Simulation summary

Formula; Space group; System; Theory; Remark; Result
MgRh3B; Amm2; -; GGA-PBEsol; -; "min. optical phonon freq. at Γ (imag. as negative) 112.9 cm-1; electron-phonon coupling parameter 0.326; mean free path of electrons at 300 K 7.151 nm"
YMoN3 (yttrium molybdenum nitride); Ama2; ε_biax = +1.5% in the (010) plane, all other strains zero; GGA-PBEsol; -; min. optical phonon freq. at Γ (imag. as negative) 63.63 cm-1
Zr-Ni-In compound Zr3NiIn2; P-3m1; -; GGA-PBEsol; -; min. optical phonon freq. at Γ (imag. as negative) -127.9 cm-1
Co-Pt compound CoPt3; C2/m; (001) in-plane biaxial strain of +2.4%; MEAM (force field); -; min. optical phonon freq. at Γ (imag. as negative) 99.91 cm-1
Lu; P63/mmc; +3% biaxial strain in the (11-20) plane, other dimensions held; PET-OMat-S (machine-learned potential); -; min. optical phonon freq. at Γ (imag. as negative) 65.20 cm-1
ScSbSe; P4/nmm; +4.5% [001] uniaxial strain; MACE-MPA-0 (machine-learned potential); -; min. optical phonon freq. at Γ (imag. as negative) 51.71 cm-1
thortveitite-type In2Ge2O7; -; (001) in-plane biaxial strain of +1%; r²SCAN; -; "min. optical phonon freq. at Γ (imag. as negative) 39.85 cm-1; relative permittivity εr (electronic contribution, averaged over directions) 3.601; n_avg (long-wavelength limit, mean over directions) 1.898"
BeAl2SiP4; I-42m; -; PET-OMat-S (machine-learned potential); -; min. optical phonon freq. at Γ (imag. as negative) 165.4 cm-1
LaLuO3 (lanthanum lutetium oxide); P-6m2; -; r²SCAN; -; "min. optical phonon freq. at Γ (imag. as negative) 80.51 cm-1; relative permittivity εr (electronic contribution, averaged over directions) 3.439; n_avg (long-wavelength limit, mean over directions) 1.855; birefringence n∥ − n⊥ relative to the optic axis 0.240"
Ru-Rh-Al compound RuRh3Al4; P4/mmm; keeping the RuCo3Al4 lattice; MACE-MPA-0 (machine-learned potential); -; min. optical phonon freq. at Γ (imag. as negative) 117.2 cm-1
SrCaS6 (strontium calcium sulfide); P-4; -; GGA-PBEsol; -; "min. optical phonon freq. at Γ (imag. as negative) 86.77 cm-1; relative permittivity εr (electronic contribution, averaged over directions) 7.675; n_avg (long-wavelength limit, mean over directions) 2.771"
Ca2Cu3Si (calcium copper silicide); R-3m; -; GGA-PBEsol; -; "min. optical phonon freq. at Γ (imag. as negative) 120.0 cm-1; phonon-limited basal-plane resistivity at 300 K 22.02 μΩ·cm; c-axis electron-phonon resistivity at 300 K 14.59 μΩ·cm; electron-phonon coupling parameter 0.372; mean free path of electrons at 300 K 7.529 nm"
hexagonal Co3N; -; (11-20) in-plane biaxial strain of -2.25%; r²SCAN; doubtful; min. optical phonon freq. at Γ (imag. as negative) -60.67 cm-1
Cu-Al compound Cu2Al3; P-3m1; +2% strain along the [11-20] axis, no transverse cell relaxation; EAM (force field); -; min. optical phonon freq. at Γ (imag. as negative) 170.8 cm-1
Cu-In compound Cu3In4; R-3m; -; MACE-MPA-0 (machine-learned potential); -; min. optical phonon freq. at Γ (imag. as negative) 40.56 cm-1
Cs3TaS2Se2; Fmm2; +2% biaxial strain in the (001) plane; MACE-MPA-0 (machine-learned potential); -; min. optical phonon freq. at Γ (imag. as negative) 27.99 cm-1
SrCaSc4O8 (strontium calcium scandium oxide); F-43m; ε_biax = +2.25% in the (110) plane, all other strains zero; GGA-PBEsol; -; min. optical phonon freq. at Γ (imag. as negative) 147.8 cm-1
Mg-La-Ag compound MgLaAg2; R-3m; -; MACE-MPA-0 (machine-learned potential); -; min. optical phonon freq. at Γ (imag. as negative) 73.66 cm-1
Nb-Mo-Pt compound Nb2MoPt; Fm-3m; -; GGA-PBEsol; -; min. optical phonon freq. at Γ (imag. as negative) 115.4 cm-1
ZrCl3Br; Pmn21; -; r²SCAN+D3(BJ); -; min. optical phonon freq. at Γ (imag. as negative) 32.70 cm-1
Lu3FeSb (lutetium iron antimonide); Pm-3m; -; LDA; -; min. optical phonon freq. at Γ (imag. as negative) 48.57 cm-1
NbPd4; I4/m; -; HSE06; -; min. optical phonon freq. at Γ (imag. as negative) 129.5 cm-1
ZnSiSe3; R-3; -; r²SCAN; -; "min. optical phonon freq. at Γ (imag. as negative) 67.58 cm-1; relative permittivity εr (electronic contribution, averaged over directions) 8.106; n_avg (long-wavelength limit, mean over directions) 2.847"
InSiS3; P-31m; (0001) in-plane biaxial strain of -1%; r²SCAN+D3(BJ); -; min. optical phonon freq. at Γ (imag. as negative) 59.84 cm-1
Ga4Al2BP7; R3m; -; PET-OMAD-S (machine-learned potential); -; "min. optical phonon freq. at Γ (imag. as negative) 45.34 cm-1; mean κ_lat (T = 300 K) 17.07 W/(m K); basal-plane (⊥ c) lattice thermal conductivity at T = 300 K 17.88 W/(m K); c-axis lattice thermal conductivity at 300 K 15.47 W/(m K); average lattice thermal conductivity of the isotopically pure crystal at 300 K 17.38 W/(m K)"
PbRuTeO6; P312; at a pressure of 2.5 GPa; HSE06; -; min. optical phonon freq. at Γ (imag. as negative) 76.97 cm-1
In4GaAsSb4; R3m; -; GGA-PBEsol; -; min. optical phonon freq. at Γ (imag. as negative) 25.65 cm-1
Ba-Cd-In compound BaCdIn3; I-4m2; -1% [100] uniaxial strain; PET-MAD-S 1.6 (machine-learned potential); -; min. optical phonon freq. at Γ (imag. as negative) 31.39 cm-1
stannite Cu2HgGeS4; -; -; AM05; -; min. optical phonon freq. at Γ (imag. as negative) 46.35 cm-1
Al2SeS; P3m1; keeping the Ga2SeS lattice; BEEF-vdW; -; min. optical phonon freq. at Γ (imag. as negative) 12.97 cm-1
Hg5Zn2Te7 (mercury zinc telluride); I-4m2; -; r²SCAN; -; "min. optical phonon freq. at Γ (imag. as negative) 14.78 cm-1; mean κ_lat (T = 300 K) 1.070 W/(m K); basal-plane (⊥ c) lattice thermal conductivity at T = 300 K 1.227 W/(m K); average lattice thermal conductivity of the isotopically pure crystal at 300 K 1.075 W/(m K)"
CaBi2ZrO6 (calcium bismuth zirconium oxide); R-3; -; r²SCAN; -; "min. optical phonon freq. at Γ (imag. as negative) 72.75 cm-1; relative permittivity εr (electronic contribution, averaged over directions) 4.912; n_avg (long-wavelength limit, mean over directions) 2.216; birefringence n∥ − n⊥ relative to the optic axis -0.004"